We ran HISS on N on O's site in ZrSiO4 (I41/amd) (net spin 1 μB at charge +4 and 2 μB at charge +3) (remark: it has rearranged away from the named sites; the same atoms are lower as another defect; one charge is never the lowest (negative U); this method missed its lab check) and found that its E(3+/4+) - E$_{VBM}$ is 3.53 eV and its E$_{CBM}$ - E(3+/4+) is 3.88 eV. We ran r2SCAN ΔSCF on r2SCAN+rVV10 geometries on a Mg atom (in C5H5MgO3; bonded to C, and to 3 O of the surface) of the adsorbed product of the step O-Mg(C5H5)* + O3 → O-Mg(C5H5O3)* (earlier: MgCp2 binds at O-H and loses Cp as CpH) on hydroxyl-terminated MgO(111) with 13.1 bridging OH groups per square nanometer (surface coverage 1.09 nm⁻²) (remark: its lab check passed, but had no case like this; its calibration, in a metal, may not carry over; the product may have lower forms) and found that its E$_B$(Mg 2p3/2) (adsorbate-free surface E$_{vac}$ = 0, calibrated to one experimental line) is 52.17 eV. When an O atom (neighbours Zn at 1.97 Å (which has 4 O), Zn at 2.00 Å (4 O), In at 2.16 Å (6 O), In at 2.41 Å (5 O)) in amorphous oxide of In and Zn in the atomic ratio 2:1 (pristine, quenched model 5, 1 eV broadening, energies calibrated against the measured ZnO peak) is calculated with r2SCAN with a full core hole (remark: such values missed their lab check; a learned potential made the glass), the O K-edge absorption onset at a cross section of 0.25 Mb is 531.53 eV, the O K-edge XAS centroid (528–548 eV) is 538.25 eV, the energy of the 1st of 3 peaks in the oxygen K-edge X-ray absorption spectrum is 533.6 eV, the E$_{peak}$ (O K-edge XAS, 2nd of 3 peaks) is 536.8 eV and the photon energy at the 3rd of 3 O K-edge absorption maxima is 544.9 eV. We ran ωB97M-V//ωB97X-D3(BJ) on the gas-phase dissociative electron attachment e⁻ + Zr(OMe)4(PH3) → Zr(OMe)4⁻ + PH3 (remark: not checked against measurements) and found that its 0 K thermochemical threshold energy is 0.61 eV. When the point defect Ta$_\text{Al}$ in alpha-Al$_2$O$_3$ (R-3c) (total magnetic moment 1 μB for q = -3 and 0 μB for q = -4, metastable configuration at q = -3) is calculated with DD-r2SCAN + one-dimensional multiphonon theory with HSE06 coupling (remark: one charge is never the lowest (negative U); an unsure charge correction; other routes probably dominate; the repulsion is overstated; such values missed their lab check badly, and real capture can be far faster), the σ$_n$ (direct multiphonon, 300 K, q = -3) is 5.5e-24 cm². When the band of the O-H stretch of hydrogen-bonded OH bonded to Si (the higher in wavenumber of 2 such; one mode per cell) at the reacting site after the step Mg-O-H* + Hf(NMe2)4 → Mg-O-Hf(NMe2)3* + HNMe2 (earlier: MgCp2 binds at O-H and loses Cp as CpH, then H2O replaces the grafted group's Cp with OH, releasing CpH) on (101)-oriented alpha-cristobalite SiO$_2$ with 4.9 Q3 Si-OH surface sites per nm² (lateral cell size 1.6 nm²) is calculated with rev-vdW-DF2 (remark: the product may have lower forms), the bond length averaged over the stretching bonds is 0.986 Å. When a vacancy on the Ga site near the interface of SiO$_2$ and GaN (1-100) (3.4 Å inside the GaN layer from interface no. 2, 4-fold N coordination) is calculated with TASK (remark: one site in one model; one charge is only metastable; the defect moves or rebonds away from this site; a broken-symmetry spin state; the same calculation in HSE06 missed its lab check), the trap energy E$_T$ − E$_V$ for the +2/+1 transition, with respect to the GaN valence band is -0.26 eV. When an As dangling-bond defect (two Ga back bonds) in the near-interface region of the Al$_2$O$_3$/GaAs(001) stack with As-terminated GaAs (0.7 Å into the GaAs from interface 1, the upper As-terminated (001) face of GaAs against Al2O3, total charge +1, reaction: As-H → bare As + H in a nearby bond) is calculated with HSE (remark: one path at one site in one model; the bonds that change differ from those named; not checked against measurements), the final-state energy relative to the neutral passivated site and a hole at the GaAs valence-band maximum is 1.02 eV. We ran HSE on the Si$_\text{Ga}$–C$_\text{O}$ complex in monoclinic Ga$_2$O$_3$ (charge 0, spin 1/2, on the Ga site with 4 O at a mean 1.84 Å and the O site with 3 Ga at a mean 1.87 Å, about C1 symmetry, nucleus: Ga with 3 O at 1.86 to 1.91 Å and 1 C at 1.89 Å, 1.89 Å from the atom with the most spin) and found that its e²qQ/h for ⁶⁹Ga is -42.7 MHz, its quadrupole asymmetry parameter is 0.46, its net unpaired spin inside the atomic Voronoi polyhedron is 0.010 electrons, its l = 0 projected spin population in the atom's PAW sphere is -0.009 electrons, its p contribution to the site's PAW-sphere spin magnetisation is -0.003 electrons and its atomic d spin population ρ$_d$ (PAW sphere) is 0.013 electrons. We ran r²SCAN on AlAs (F-43m) at a substitutional Be doping level of 6.8×10²⁰ cm⁻³ (Al-site dopant fraction x = 3.12%) (periodic neutral impurities, r2SCAN lattice of the undoped host, spin-orbit coupling neglected) (remark: the same calculation in HSE06 missed its lab check) and found that its free-hole optical mass m$_{opt}$ is 0.552 m_0 and its plasma energy E$_p$ without background dielectric screening is 1.31 eV. We ran r2SCAN with half a core hole on the O atom (of those within 4 Å) whose 1s level changes most at an O vacancy (charge 0) in amorphous In-Ga-Zn oxide (In:Ga:Zn = 3:2:1) (remark: such values missed their lab check; a learned potential made the glass; some sites may ionize in a larger cell; some sites aren't minima in HSE06; some sites include a lasting rearrangement of the glass) and found that its avg. O K-edge XAS ΔE$_{onset}$ (7 sites bonded to 2 In + 1 Ga, ref. same atom without defect) is -0.25 eV, its ΔE$_{onset}$(O K-edge), defect minus pristine at the same atom, mean of 3 sites bonded to 3 In is -0.61 eV, its O K-edge XANES onset-energy shift relative to the defect-free host at the same atom, averaged over the 7 sites coordinated by 1 In, 1 Ga and 1 Zn is -0.21 eV, its O K-edge absorption centroid shift relative to the same atom without the defect, averaged over 32 sites is -0.09 eV, its O K-edge absorption centroid shift relative to the same atom without the defect, minimum over 32 sites is -0.53 eV and its ΔE$_{centroid}$ (O K-edge XAS, same atom with defect minus without, max over 32 sites) is 0.84 eV. When the Si$_\text{C}$–Mg$_\text{Si}$ complex in 4H-SiC (charge-state-specific ground-state geometry) is calculated with HSE (remark: not checked against measurements), the lowest principal value of the elastic dipole tensor for q = +3, E$_F$ = E$_{VBM}$ (positive = expansive) is 6.4 eV, the second-largest principal value of the elastic dipole tensor P$_{ij}$ at q = +3 with the Fermi level at the valence band edge (positive sign for expansion) is 10.8 eV and the highest principal component of the elastic dipole tensor, P$_{max}$ (charge state +3, Fermi level at the valence band maximum, positive for expansion of the host) is 28.3 eV. When the reaction HCOOH* → HCO* + OH* on Ir(211) precovered with 1.6 (MeCp) per nm² (simulation cell of 1.82 nm² in the surface plane) is calculated with harmonic transition-state theory on r2SCAN+rVV10//rev-vdW-DF2 (remark: the same calculation in rev-vdW-DF2 missed its lab check on clean surfaces' barriers), the log10 of the forward rate constant in s⁻¹ at 200 °C is 7.6, the log10 of the forward rate constant in s⁻¹ at 300 °C is 8.4, the log10 of the forward rate constant in s⁻¹ at 400 °C is 8.9 and the 300 °C reverse rate constant per site at unit coverages, log10(k/s⁻¹) is -0.3. We ran r2SCAN+rVV10 on the reaction Si-C + CH3OH → Si-OCH3 + H-C of one molecule with one Si-C bond in hydrogenated amorphous silicon carbide (SiC:H) with 42% H (modelled as Si40C44H60) (at one 1.88 Å bond picked as typical, with the attacked Si bonded to 3 C and 1 Si, and the leaving C to 2 H and 2 Si at angles of 101°, 113° and 116° to the bond) (remark: this method missed its lab check on reaction energies; the glass is a bond-switching model) and found that its reaction free energy (25 °C, 1 bar of each gas) is 0.98 eV, its reaction free energy (400 °C, 1 bar of each gas) is 1.68 eV and its reaction free energy (900 °C, 1 bar of each gas) is 2.58 eV. When the loss of one O atom from adsorbed HCHO to the Rh(111) surface, leaving CH$_2$* and O*, at a PF$_3$ precoverage of 3.0 per nm² (simulation cell of 1.01 nm² in the surface plane) is calculated with rev-vdW-DF2 (remark: not checked against measurements), the reaction energy with each species adsorbed separately is -0.24 eV. We ran r2SCAN+rVV10 on initially adsorbate-free p(2×2) buckled-dimer Si$_{0.5}$Ge$_{0.5}$(100), bearing 13.1 adsorbed Br atoms per nm² (lateral cell area of 1.23 nm²) (remark: a rebuilt layer, which a real surface needn't reach; one random arrangement of the alloy) and found that its pre-modification mean Bader charge of surface Si that becomes bonded to 1 added Br is 0.09 e. When the reaction N-Ti(NMe2)3* + N2H4 → N-Ti(NMe2)2(NHNH2)* + HNMe2 (co-reactant's ligand exchange; following N-H* + Ti(NMe2)4 → N-Ti(NMe2)3* + HNMe2; the grafted Ti is bonded to one NH of the surface) on β-Si3N4(0001) with 6.0 NH2 and 6.0 NH per nm² (1.50 nm² cell) is calculated with RPBE//r2SCAN+rVV10 (remark: r2SCAN+rVV10 missed its lab check on barriers), the energy barrier relative to the adsorbed reactants is 0.76 eV, the energy of the activated complex with the isolated reactants taken as zero is 1.04 eV, the reverse activation energy relative to the adsorbed products is 0.24 eV and the overall kinetic barrier (largest E$_{later}$ − E$_{earlier}$ over all pairs of states, counting desorption) is 1.04 eV. We ran PBEsol on HSE06 geometries on the Al$_\text{Hf}$–Al$_\text{Hf}$ complex in ferroelectric orthorhombic HfO$_2$ (charge -1, spin 1/2, about C1 symmetry, nucleus: Al with 6 O at 1.86 to 2.03 Å, part of the defect, 1.86 Å from the atom with the most spin) (remark: this charge is never the stable one; the electron may be partly the host's own; the isotropic part lacks core polarization) and found that its isotropic component of the aluminum-27 hyperfine interaction is -25.4 MHz and its ²⁷Al anisotropic hyperfine constant b (A∥ = a + 2b) is 1.15 MHz. We ran r2SCAN with half a core hole on an O atom (neighbours Zn at 1.94 Å (which has 4 O), Zn at 1.95 Å (4 O), Zn at 2.06 Å (4 O), In at 2.07 Å (5 O)) in amorphous oxide of In and Zn in the atomic ratio 1:2 (pristine, quenched model 6, 1 eV broadening, energies calibrated against the measured ZnO peak) (remark: such values missed their lab check; a learned potential made the glass) and found that its O K-edge absorption onset at a cross section of 0.25 Mb is 531.90 eV, its O K-edge XAS centroid (528–548 eV) is 538.94 eV, its energy of the 1st of 2 peaks in the oxygen K-edge X-ray absorption spectrum is 537.6 eV and its E$_{peak}$ (O K-edge XAS, 2nd of 2 peaks) is 543.7 eV. We ran r2SCAN-D4/SMD//B3LYP-D4 on SiH(GeH$_3$)$_2$–OH + H2O (aqueous Si–O cleavage assisted by H$_3$PO$_4$, SiGe cluster model) (extra explicit waters: 3, etchant: 1 M, mechanism: associative) (remark: this method missed its lab check) and found that its overall free-energy barrier ΔG‡ (25 °C, largest climb from the reactants or any earlier minimum) is 70.0 kJ/mol and its lg(k/s⁻¹) per bond from Eyring theory at 25 °C and c(etchant) = 1 mol/L is 0.5. We ran rev-vdW-DF2 on dissociation of adsorbed cyclo[CH(CH$_3$)CH$_2$CH$_2$CH$_2$CH$_2$] into adsorbed cyclo[C(CH$_3$)CH$_2$CH$_2$CH$_2$CH$_2$] and adsorbed H on the Si-terminated ZrSi$_2$(021) slab (axis convention c < a < b) (remark: not checked against measurements) and found that its reaction energy with each species adsorbed separately is -0.45 eV. When Al vacancy with 3 added H atoms near the amorphous Al$_2$O$_3$/amorphous InGaZnO$_4$ interface (1.8 angstroms inside the Al$_2$O$_3$ (amorphous) from interface 1) is calculated with r²SCAN (remark: one site in one model; includes a wider rearrangement of the stack; not checked against measurements), the DFT reaction energy of passivation against H$_2$ molecules, E$_F$ at mid-gap in amorphous InGaZnO$_4$ (negative values exothermic) is -6.85 eV. When S_ad on TaSi$_2$(10-12) (Si termination) (S at its most stable site, 1.0 atoms/nm²) is calculated with rev-vdW-DF2, the ν$_{min}$(S) (lowest of 3 modes, fixed host) is 209 1/cm, the ν$_{mid}$(S) (middle of 3 modes, fixed host) is 262 1/cm and the largest of the three sulfur vibration frequencies in the rigid-lattice approximation is 297 1/cm. When the reaction Ru(cyclo[CH2CHCHCHCHCH])(CO)3* → Ru(CO)3* + cyclo[CH2CHCHCHCHCH]* on Al/Ru-terminated RuAl(110) is calculated with rev-vdW-DF2 (remark: this method puts whole depositions too far uphill; a ligand is bound by another atom than usual), the reaction energy with each species adsorbed separately is -0.59 eV.